Crystal  System  Theory  Remark  Result
a-In–Ga–Zn–O with cation ratio In:Ga:Zn = 1:4:1  Ga atom (bonded to 4 O; 3.80 Å from the defect) at interstitial H (charge -1; as H on metal; nearest metals In at 1.7 Å, Ga at 2.6 Å, In at 2.7 Å, Ga at 2.8 Å and Zn at 2.8 Å)  HSE06 on r2SCAN geometries  such values missed their lab check; a learned potential made the glass; usually not the lowest form at this charge  NQCC C_Q for Ga-71 -13.1 MHz
a-Ga₂O₃  Ga atom (bonded to 5 O; 3.34 Å from the defect) at interstitial H (charge +1; as a hydroxyl; nearest metals Ga at 2.3 Å, Ga at 2.4 Å, Ga at 2.7 Å, Ga at 2.7 Å and Ga at 3.0 Å)  LAK on r2SCAN geometries  such values missed their lab check; a learned potential made the glass  NQCC C_Q for Ga-71 -6.1 MHz
amorphous In-Ga oxide (In:Ga = 1:5)  Ga atom (bonded to 4 O at 1.82 to 1.94 Å), defect-free, quenched sample 4  LAK on r2SCAN geometries  such values missed their lab check; a learned potential made the glass  NQCC C_Q for Ga-71 17.2 MHz
amorphous oxide of Ga and Zn in the atomic ratio 5:1  Ga atom (bonded to 4 O at 1.78 to 1.92 Å), quenched structure 3, no defects  LAK on r2SCAN geometries  such values missed their lab check; a learned potential made the glass  NQCC C_Q for Ga-71 26.4 MHz
amorphous In-Ga oxide (In:Ga = 1:2)  Ga atom (bonded to 4 O at 1.81 to 1.86 Å), defect-free, quenched sample 7  r2SCAN with semicore states  such values missed their lab check; a learned potential made the glass; the sign means little, as η is near 1  NQCC C_Q for Ga-71 -12.5 MHz
a-In–Ga–Zn–O with cation ratio In:Ga:Zn = 1:1:2  Ga atom (bonded to 4 O; 3.70 Å from the defect) at an O vacancy (charge +2; the missing O was bonded to 2 In and 1 Ga; nearest metals In at 2.3 Å, In at 2.3 Å, Ga at 3.2 Å, Ga at 3.3 Å and Ga at 3.3 Å)  LAK on r2SCAN geometries  such values missed their lab check; a learned potential made the glass; includes a lasting rearrangement of the glass  NQCC C_Q for Ga-71 8.3 MHz
amorphous oxide of Ga and Zn in the atomic ratio 2:1  Ga atom (bonded to 4 O at 1.85 to 1.89 Å), quenched structure 6, no defects  LAK on r2SCAN geometries  such values missed their lab check; a learned potential made the glass  NQCC C_Q for Ga-71 12.9 MHz
amorphous Ga-Zn oxide (Ga:Zn = 1:1)  Ga atom (bonded to 4 O; 3.69 Å from the defect) at an O vacancy holding one H (charge -1; as H on metal; the missing O was bonded to 2 Ga and 1 Zn; nearest metals Ga at 1.9 Å, Zn at 2.1 Å, Ga at 2.6 Å, Zn at 3.0 Å and Zn at 3.1 Å)  LAK on r2SCAN geometries  such values missed their lab check; a learned potential made the glass; metals trap two of the electrons  NQCC C_Q for Ga-71 -15.6 MHz
a-In–Ga–Zn–O with cation ratio In:Ga:Zn = 2:3:1  Ga atom (bonded to 4 O at 1.84 to 1.88 Å) (the higher in coupling of 2 such), quenched structure 7, no defects  r2SCAN with semicore states  such values missed their lab check; a learned potential made the glass  NQCC C_Q for Ga-71 -15.1 MHz
amorphous oxide of In and Ga in the atomic ratio 1:1  Ga atom (bonded to 4 O; 3.00 Å from the defect) at interstitial H (charge +1; as a hydroxyl; nearest metals Ga at 2.4 Å, Ga at 2.4 Å, In at 2.8 Å, In at 2.9 Å and Ga at 3.0 Å)  r2SCAN  such values missed their lab check; a learned potential made the glass; includes a lasting rearrangement of the glass  NQCC C_Q for Ga-71 18.1 MHz; electric-field-gradient (EFG) asymmetry η 0.50
a-InGaZnO₄  Ga atom (bonded to 4 O; 3.29 Å from the defect) at an O vacancy with one H 4.2 Å away (charge -1; as H on metal; the missing O was bonded to 2 In, 1 Ga and 1 Zn; the metals nearest to the vacant site are In at 1.6 Å, In at 2.0 Å, Zn at 2.2 Å, Ga at 3.3 Å and Ga at 3.4 Å)  HSE06 on r2SCAN geometries  such values missed their lab check; a learned potential made the glass; metals trap two of the electrons, and in HSE06 such forms are almost never as stable as charge +1  NQCC C_Q for Ga-71 -12.1 MHz
amorphous In-Ga-Zn oxide (In:Ga:Zn = 1:2:1)  Ga atom (bonded to 4 O at 1.81 to 1.94 Å), defect-free, quenched sample 5  r2SCAN with semicore states  such values missed their lab check; a learned potential made the glass  NQCC C_Q for Ga-71 27.1 MHz